Calculated properties

1. 4H-SiC, Pd_Si, 4H polytype, Si(h) site, q = +2, no phonon-carrier scattering, defect concentration 1×10²⁰ cm⁻³, directionally averaged: HSE06 (partly with r2SCAN force constants) + T-matrix and Boltzmann transport (remark: the same calculation in r2SCAN missed its lab check on dopants that give free carriers; from a small supercell, whose images affect the defect strongly) lattice thermal conductivity at 300 K with defect scattering from the mass difference only 188 W/mK